First-principles data

Task: estimate the r2SCAN meta-GGA result for the Hf-Zr-Co-In compound Hf2Zr2Co2In5 (P2/m) (remark: metallic, and in good metals electrons carry most of the heat).
Answer: bulk over shear modulus 1.63, longitudinal sound speed 4.48 km/s, transverse sound speed 2.60 km/s, mean sound speed 2.89 km/s, Debye temperature 317 K and minimum lattice thermal conductivity 0.73 W/(m K)

Q: What does r2SCAN + spin-orbit coupling give for rubidium lithium palladium oxide (Rb2Li2PdO4) (C2/m)?
A: The valence spin splitting is 0.00 meV, the valence spin splitting coefficient α is 0.00 eV Å, the conduction spin splitting is 0.00 meV and the conduction spin splitting coefficient α is 0.00 eV Å.

Task: estimate the r2SCAN+rVV10 result for Cs2Rb3NaCl6 (C2/m).
Answer: mean electron effective mass 0.44 m_e

Task: estimate the r2SCAN+rVV10 result for the Ba-Sr-Pt compound Ba3SrPt2 (C2/m).
Answer: states at Fermi level with spin-orbit coupling 0.43 per eV per atom